DFT results

Compound, Space group, experimental value, Method, Remark, Heat of formation [eV atom⁻¹]
AgCuIn2SeS3, P1, -, GGA-PBEsol, -, -0.45
barium magnesium sulfide (BaMg3S4), P6_3/mmc, -, r²SCAN, -, -1.77
ordered Cd0.4Zn0.6S0.4Te0.6, R3m, -, r²SCAN, -, -0.63
Y-Sc-Rh compound YSc2Rh3, P4/mmm, -, PET-OMAD-S (machine-learned potential), -, -0.93
tantalum molybdenum carbide (TaMo2C), P6_3/mmc, -, optB88-vdW, doubtful: it includes the strain energy of another functional's geometry, -0.05
CuInSe2, P3m1, CuInSe2 (I-42d): formation enthalpy -200 kJ/mol, r²SCAN, -, -0.49
K3NaN4I2, Cm, -, PET-MAD-S 1.6 (machine-learned potential), -, -0.80
potassium sodium magnesium telluride (KNaMgTe2), I-4m2, -, DFT-LDA, -, -0.91
Nb-Pt-Au compound Nb6PtAu, Pm-3, -, MS1, -, -0.35
BaTiAs2S8, P-3, -, GGA-PBEsol, -, -0.67
hafnium vanadium fluoride (HfVF6), Fm-3m, -, SCAN+rVV10, -, -3.74
Ti2Rh2AsP, P-4m2, -, r²SCAN+D3(BJ), -, -1.07
Ni2Cu3, P-3m1, -, MACE-MPA-0 (machine-learned potential), -, 0.27
Ta4CN, C2/m, -, GAM, doubtful: it includes the strain energy of another functional's geometry, -0.36
mercury tin lead phosphide (Hg2SnPbP4), I-4, -, GGA-PBEsol, -, 0.10
La-Ti-Zn compound LaTi2Zn, P4mm, -, PET-OMat-S (machine-learned potential), -, 0.02
Sr2ZnPBi, P21/m, -, BLYP, doubtful: it includes the strain energy of another functional's geometry, -0.92
ordered CaCd0.5Zn1.5Se3, P3m1, -, PET-OMat-S (machine-learned potential), -, -0.98
ScLiSSe, R3m, -, GGA-PBEsol, -, -1.68
PdPt2Sn4, Cm, -, AM05, doubtful: it includes the strain energy of another functional's geometry, -0.45
lithium silver aluminum selenide (LiAgAl2Se4), I-42m, -, r²SCAN+rVV10, -, -0.96
Ti-Pd-Cu-In compound TiPdCuIn, F-43m, -, PET-OMat-S (machine-learned potential), -, -0.36
SrMgTl2Cl6, R-3, -, HSE, -, -1.83
ordered Sn1.5Ge1.5Pb, R3m, -, SOGGA11, -, 0.16